* Mn2Fe3Si (space group I41/amd): r²SCAN formation energy from the elements -0.10 eV/atom
* Y2TiO5 (space group Pnma), temperature: 300: Boltzmann equation in PET-MAD, on a structure that the potential relaxed and DFT didn't MLIP-BTE fraction of phonon thermal conductivity arising from intermode tunneling at 300 K 14.53 %, fraction of the scattering of heat-carrying phonons arising from four-phonon (4ph) processes at 300 K in a Boltzmann transport calculation with a machine learning interatomic potential (MLIP) 1.8 %, κ-weighted median phonon MFP (MLIP, BTE, 300 K) 15.2 nm, κph(300 K) along a from Boltzmann transport with a machine-learned force field 4.60 W m⁻¹ K⁻¹, κ_lat along the b axis at 300 K from the phonon Boltzmann equation with a machine-learned potential 6.06 W m⁻¹ K⁻¹, κL,c(300 K) from MLIP + phonon BTE 4.45 W m⁻¹ K⁻¹
* AgMg2GaTe4 (space group Pmn21): r2SCAN+rVV10 formation energy from the elements -0.65 eV/atom
* InSnSb (space group Pnma, orthorhombic): r2SCAN+rVV10, for the best-conducting or the mean polarisation lowest plasmon energy (best-conducting or mean polarization) 13.11 eV